Computed values

compound  system  theory  result
P in place of one Ru atom 0.7 Å below the Ru(10-10) surface  P relaxes off the site  rev-vdW-DF2  height of P relative to the top atomic plane of the clean surface 0.35 angstrom; off-site displacement of P 1.04 angstrom; shortest d(P–Ru) 2.46 angstrom; Bader charge of the phosphorus atom -0.27 e; largest atomic displacement in the host lattice 0.11 angstrom
stepped Rh(211) with one Rh atom at a depth of 0.7 Å replaced by P  -  rev-vdW-DF2  height of P relative to the top atomic plane of the clean surface -0.92 angstrom; off-site displacement of P 0.21 angstrom; shortest d(P–Rh) 2.44 angstrom; Bader charge of the phosphorus atom 0.01 e; largest atomic displacement in the host lattice 0.25 angstrom
P in place of one Mo atom in the top plane of the Mo(110) surface  -  rev-vdW-DF2  height of P relative to the top atomic plane of the clean surface -0.02 angstrom; off-site displacement of P 0.02 angstrom; shortest d(P–Mo) 2.64 angstrom; Bader charge of the phosphorus atom -0.89 e; largest atomic displacement in the host lattice 0.05 angstrom